DFT results

According to WC, Ga4Li3PdBa2 (space group P-4m2) has an average DOS within approximately ±0.2 eV of the Fermi level of 0.681 states/eV per atom.
According to PBEsol, NbCo3Si4 (space group R3) has an average DOS within approximately ±0.2 eV of the Fermi level of 0.827 states/eV per atom.
At the PBEsol level, SnIr7 (space group Fm-3m) shows an average DOS within approximately ±0.2 eV of the Fermi level of 0.801 states/eV per atom, a Hill shear modulus of 181.8 GPa, a Hill-averaged Young's modulus of 462.7 GPa, a single-crystal elastic constant C11 of 533.9 GPa, a single-crystal elastic constant C12 of 242.1 GPa and a single-crystal elastic constant C44 of 210.5 GPa.
At the SCAN level, GaInAu2Y4 (space group R-3m) shows an average DOS within approximately ±0.2 eV of the Fermi level of 0.516 states/eV per atom.
According to PBEsol, GaRh6Mo (space group P4/mmm) has an average DOS within approximately ±0.2 eV of the Fermi level of 0.679 states/eV per atom, a Hill shear modulus of 141.4 GPa, a Hill-averaged Young's modulus of 361.8 GPa, a single-crystal elastic constant C11 of 493.0 GPa, a single-crystal elastic constant C12 of 115.8 GPa and a single-crystal elastic constant C13 of 205.1 GPa.
According to optPBE-vdW, Mn2U (space group Fd-3m) (remark: doubtful) has an average DOS within approximately ±0.2 eV of the Fermi level of 1.827 states/eV per atom, a spin polarization near the Fermi level of 4.29 % and a largest on-site spin moment of 1.191 μB.
According to r2SCAN, VAuS2 (space group R-3m) (at a pressure of 10 GPa) has an average DOS within approximately ±0.2 eV of the Fermi level of 0.415 states/eV per atom and a mean Fermi speed of 3.951 10⁵ m/s.
According to r²SCAN+SOC, Tl5Cu (space group P4/mmm) (lattice fixed to that of CuIn5) (remark: doubtful) has an average DOS within approximately ±0.2 eV of the Fermi level of 0.412 states/eV per atom.
At the vdW-DF level, Sc3IrCu2Al3 (space group P-62m) shows an average DOS within approximately ±0.2 eV of the Fermi level of 0.926 states/eV per atom.
According to rMS-RPBEl, Zr2Si3C5 (space group I-4m2) has an average DOS within approximately ±0.2 eV of the Fermi level of 0.092 states/eV per atom.
At the GAM level, CrMo2W2N5 (space group P3m1) (uniaxial strain ε = -0.75% along [0001]) shows an average DOS within approximately ±0.2 eV of the Fermi level of 0.704 states/eV per atom, a strain energy per atom of 1.115 meV per atom and an applied uniaxial stress (σ > 0 for tension) of -4.418 GPa.
According to rSCAN, alpha-AuTi (biaxial ε∥ = -2%, (001) plane) has an average DOS within approximately ±0.2 eV of the Fermi level of 0.467 states/eV per atom, a mean Fermi speed of 4.458 10⁵ m/s and a mean in-plane stress (negative in compression) of -2.817 GPa.